DFT results

CoAg (P-6m2)
functional: PBE
a: 2.714 Å
c lattice constant: 4.583 Å
density: 9.475 g cm⁻³
average distance from each atom to its closest neighbor: 2.714 Å
mean interatomic distance between silver and its 12 nearest neighbouring atoms: 2.745 Å

CoIr (P-6m2, no. 187), 3 + 3 superlattice
functional: PBE
average DOS within approximately ±0.4 eV of the Fermi level: 1.114 states/eV per atom
spin polarization near E_F: -12.33 %
highest spin moment of any atom: 1.767 μB